AgZnGaSe₃ [Cm] by r²SCAN+rVV10 => average vibrational frequency of the silver atoms 78 cm⁻¹, average vibrational frequency of the zinc atoms 145 cm⁻¹, average vibrational frequency of the gallium atoms 173 cm⁻¹, average vibrational frequency of the selenium atoms 158 cm⁻¹
C4H3KN2O4 [C2/c] by r²SCAN+rVV10 => average vibrational frequency of the potassium atoms 123 cm⁻¹, average vibrational frequency of the carbon atoms 868 cm⁻¹, average vibrational frequency of the oxygen atoms 494 cm⁻¹, average vibrational frequency of the nitrogen atoms 778 cm⁻¹, average vibrational frequency of the hydrogen atoms 1606 cm⁻¹
MgIn₂(BO₃)₂ [P1̄] by DFT (r2SCAN) => average vibrational frequency of the magnesium atoms 288 cm⁻¹, average vibrational frequency of the indium atoms 146 cm⁻¹, average vibrational frequency of the boron atoms 880 cm⁻¹, average vibrational frequency of the oxygen atoms 483 cm⁻¹
C14 YMg2 [P63/mmc] by DFT (r2SCAN) => average vibrational frequency of the yttrium atoms 92 cm⁻¹, average vibrational frequency of the magnesium atoms 195 cm⁻¹
SbSe [P3̄m1] by r²SCAN+rVV10 => average vibrational frequency of the antimony atoms 96 cm⁻¹, average vibrational frequency of the selenium atoms 113 cm⁻¹
B₂CS [I4̄2d] by DFT (r2SCAN) => average vibrational frequency of the boron atoms 688 cm⁻¹, average vibrational frequency of the carbon atoms 765 cm⁻¹, average vibrational frequency of the sulfur atoms 415 cm⁻¹
iron(III) selenide [C2/m] by DFT (r2SCAN) => average vibrational frequency of the iron atoms 136 cm⁻¹, average vibrational frequency of the selenium atoms 134 cm⁻¹
barium monoferrite [Cmc2₁] by r²SCAN+U => average vibrational frequency of the barium atoms 94 cm⁻¹, average vibrational frequency of the iron atoms 277 cm⁻¹, average vibrational frequency of the oxygen atoms 399 cm⁻¹
K₂PdP₂ [Cmcm] by r²SCAN+rVV10 => average vibrational frequency of the potassium atoms 109 cm⁻¹, average vibrational frequency of the palladium atoms 125 cm⁻¹, average vibrational frequency of the phosphorus atoms 245 cm⁻¹
Sr₂PdHfO₆ [P2₁/c] by DFT (r2SCAN) => average vibrational frequency of the strontium atoms 131 cm⁻¹, average vibrational frequency of the palladium atoms 278 cm⁻¹, average vibrational frequency of the hafnium atoms 167 cm⁻¹, average vibrational frequency of the oxygen atoms 410 cm⁻¹
Li₂EuGeS₄ [I4̄2m] by DFT (r2SCAN) => average vibrational frequency of the lithium atoms 313 cm⁻¹, average vibrational frequency of the europium atoms 77 cm⁻¹, average vibrational frequency of the germanium atoms 216 cm⁻¹, average vibrational frequency of the sulfur atoms 231 cm⁻¹
monoclinic GaAlO₃ [C2/m] by DFT (r2SCAN) => average vibrational frequency of the gallium atoms 263 cm⁻¹, average vibrational frequency of the aluminum atoms 412 cm⁻¹, average vibrational frequency of the oxygen atoms 519 cm⁻¹
KNd₂NbO₆ [C2/m] by DFT (r2SCAN) => average vibrational frequency of the potassium atoms 151 cm⁻¹, average vibrational frequency of the neodymium atoms 141 cm⁻¹, average vibrational frequency of the niobium atoms 274 cm⁻¹, average vibrational frequency of the oxygen atoms 407 cm⁻¹
Ag₅BS₄ [Pmmn] by DFT (r2SCAN) => arithmetic mean of the phonon frequencies 200 cm⁻¹, TD derived from the average phonon frequency 383 K, largest phonon band gap 190 cm⁻¹, ZPE 37.1 meV per atom, mass-specific isochoric heat capacity at 298 K 0.329 kJ/(kg K)
Ag₂Zn(CO₃)₂ [R3̄] by DFT (r2SCAN) => average vibrational frequency of the silver atoms 83 cm⁻¹, average vibrational frequency of the zinc atoms 162 cm⁻¹, average vibrational frequency of the carbon atoms 981 cm⁻¹, average vibrational frequency of the oxygen atoms 493 cm⁻¹
AlAsO3 [R-3] by r²SCAN+rVV10 => average vibrational frequency of the aluminum atoms 436 cm⁻¹, average vibrational frequency of the arsenic atoms 250 cm⁻¹, average vibrational frequency of the oxygen atoms 501 cm⁻¹